chalcopyrite BeSiN₂ | r2SCANh | calculated minimum direct band gap: 4.93 eV | ρ: 3.27 g cm⁻³ | energy above the convex hull of competing phases: -141 meV atom⁻¹ [expt.: BeSiN2 (wurtzite, P63mc): density 3.12 g/cm³ (pycnometric)]
tetragonal MgAs₂P₂ in P4₁2₁2 | HSE06 | calculated minimum direct band gap: 1.97 eV
AuI in Cmcm | r2SCAN+D4 | calculated minimum direct band gap: 2.68 eV
chalcopyrite LiInTe₂ | HSE06 | calculated minimum direct band gap: 2.26 eV [expt.: band gap 1.5 eV (tetragonal, direct)]